Calculated properties

PBEsol run on hexagonal CdSrOSe (P6₃mc), lattice parameters set to BaCdOSe values (remark: doubtful) finished: static dielectric constant = 14.6
r²SCAN run on Ca2Ta2O7 (Fd-3m), -4.5% uniaxial strain along [111], other dimensions held (remark: doubtful) finished: static dielectric constant = 68.9 [measured: unstrained Ca2Ta2O7 (monoclinic weberite polytype): static permittivity = 22.6 (ceramic, microwave frequency, corrected for porosity)]